revTPSS gives LaNi2ZnAl4 (space group Immm) a mass density of 5.38 g/cc and a N(EF) of 0.39 per eV per atom.
r2SCAN+rVV10 predicts that Ca2Ge (space group Pnma) has a mass density of 3.09 g/cc, an E_compound − E_competing phases of -75 meV per atom and a cohesive energy Ec of 3.57 eV per atom.
r2SCAN+U gives Ti2GeO6 (space group Ibam) a mass density of 2.79 g/cc and an E_compound − E_competing phases of 130 meV per atom.
r2SCAN+rVV10 predicts that Ho3CoO6 (space group Cmc21) has a mass density of 8.39 g/cc and an E_compound − E_competing phases of 54 meV per atom.
r2SCAN predicts that Zr3SiC2 (space group P63/mmc) has a mass density of 5.93 g/cc, an E_compound − E_competing phases of 76 meV per atom, a cohesive energy Ec of 7.08 eV per atom and a N(EF) of 0.28 per eV per atom.
r2SCAN+rVV10 predicts that 1T-TaTe2 (space group P-3m1) has a mass density of 8.83 g/cc, an E_compound − E_competing phases of 39 meV per atom, a cohesive energy Ec of 4.84 eV per atom and a N(EF) of 0.59 per eV per atom. Experimentally, TaTe2 (phase not stated) has a density of 9.4 g/cm³ (monoclinic).
r2SCAN predicts that AgInCr4S8 (space group F-43m) has a mass density of 4.24 g/cc, an E_compound − E_competing phases of -41 meV per atom and a cohesive energy Ec of 4.01 eV per atom.
r2SCAN+rVV10 gives Cu2MgSiSe3S (space group Pmn21) a mass density of 4.48 g/cc, an E_compound − E_competing phases of 23 meV per atom and a cohesive energy Ec of 3.93 eV per atom.
r2SCAN gives Mg3PdAl4(HPO4)4(PO4)4·8H2O (space group P1) a mass density of 2.61 g/cc, an E_compound − E_competing phases of 21 meV per atom and a cohesive energy Ec of 4.81 eV per atom.
r2SCAN+rVV10 predicts that CdSb2 (space group I4122) has a mass density of 6.26 g/cc, an E_compound − E_competing phases of 20 meV per atom and a cohesive energy Ec of 2.32 eV per atom.
r2SCAN gives Ta3GeC2 (space group P63/mmc) a mass density of 13.54 g/cc, an E_compound − E_competing phases of 43 meV per atom, a cohesive energy Ec of 7.72 eV per atom and a N(EF) of 0.36 per eV per atom.
r2SCAN gives SrLaGaO4 (space group P212121) a mass density of 5.76 g/cc, an E_compound − E_competing phases of 6 meV per atom and a cohesive energy Ec of 5.81 eV per atom. As measured, SrLaGaO4 (K2NiF4 type, I4/mmm) has a density of 6.388 g/cm³.
PBEsol predicts that Sc2NH (space group P3m1) has a mass density of 3.66 g/cc, an E_compound − E_competing phases of 58 meV per atom and a N(EF) of 0.44 per eV per atom.
r2SCAN predicts that W2OsAl2 (space group I4/mmm) has a mass density of 13.73 g/cc, an E_compound − E_competing phases of 399 meV per atom, a cohesive energy Ec of 6.23 eV per atom and a N(EF) of 0.44 per eV per atom.
r2SCAN gives Ti8N8H (space group F-43m) (no spin) a mass density of 5.33 g/cc, a cohesive energy Ec of 6.27 eV per atom and a N(EF) of 0.414 per eV per atom.
r2SCAN+rVV10 predicts that LaBi (space group Fm-3m) has a mass density of 7.94 g/cc, a cohesive energy Ec of 4.69 eV per atom and a N(EF) of 0.078 per eV per atom.